Calculated properties

O1 Sb2 Ti6 (C2/m) was studied in DFT (r2SCAN), where its mean bond length between the Sb site and its 8 nearest neighbours equals 2.779 Å. Mn1 Sb1 Se5 (P2<sub>1</sub>/m) was studied in r2SCAN+rVV10, where its mean bond length between the Sb site and its 8 nearest neighbours equals 3.056 Å.